[HISS] GaRuMg (No. 47), +2.4% biaxial strain in the (100) plane: volume = 18.3 Å³ per atom